## Mg<sub>7</sub>MnAs<sub>4</sub> in #111, on the lattice of Li7MnAs4
DFT (PBE) results
density of states within about 0.4 eV of the Fermi level: 0.472 states/eV per atom
spin polarisation near the Fermi level: -47.95 %
largest spin moment on one atom: 2.582 μB

## Au<sub>3</sub>Bi<sub>2</sub>PS<sub>6</sub> in #164
r2SCAN meta-GGA results
density of states within about 0.4 eV of the Fermi level: 0.206 states/eV per atom

## TiPt<sub>3</sub>SSe<sub>7</sub> in #6, at 3 GPa
r²SCAN+D3(BJ) results
remark: doubtful
density of states within about 0.4 eV of the Fermi level: 0.205 states/eV per atom

## TaNbC<sub>2</sub> in #166
DFT (PBEsol) results
density of states within about 0.4 eV of the Fermi level: 0.333 states/eV per atom

## TiIr<sub>3</sub>O<sub>8</sub> in #12
DFT (PBE) results
density of states within about 0.4 eV of the Fermi level: 0.411 states/eV per atom

## Mn<sub>2</sub>Ir<sub>2</sub>SnSi in #31
DFT (PBE) results
density of states within about 0.4 eV of the Fermi level: 0.515 states/eV per atom
spin polarisation near the Fermi level: -18.95 %
largest spin moment on one atom: 3.562 μB

## V<sub>3</sub>WS<sub>8</sub> in #44
PBE+D3(BJ) results
density of states within about 0.4 eV of the Fermi level: 0.480 states/eV per atom
spin polarisation near the Fermi level: -14.33 %
largest spin moment on one atom: 0.759 μB

## ReWMo<sub>2</sub>O<sub>12</sub> in #107, +2.4% uniaxial strain along [001]
DFT (PBE) results
remark: doubtful
density of states within about 0.4 eV of the Fermi level: 0.141 states/eV per atom

## HfTiSe4 in P21/c, at 6 GPa
r2SCAN meta-GGA results
density of states within about 0.4 eV of the Fermi level: 0.163 states/eV per atom
enthalpy relative to the R-3m structure: -211.6 meV/atom

## Nb<sub>2</sub>TiN<sub>3</sub> in #10
DFT (PBE) results
density of states within about 0.4 eV of the Fermi level: 0.479 states/eV per atom

## WTi<sub>3</sub>Se<sub>5</sub>Te<sub>3</sub> in #156, at 1 GPa
rVV10 results
density of states within about 0.4 eV of the Fermi level: 0.565 states/eV per atom

## Y<sub>2</sub>Bi<sub>2</sub>PCl in #156
DFT-LDA results
density of states within about 0.4 eV of the Fermi level: 0.660 states/eV per atom